BiLi2Te4Y [P2/m], neutral Va_Y defect, supercell of 32 atoms by PBEsol (remark: doubtful) -> total spin magnetic moment of the cell 0.149 μ_B, max. atomic spin moment m_s 0.012 μ_B
HfMgO3 [R-3] by SevenNet-l3i5 (machine-learned potential) -> V/N 12 Å^3/atom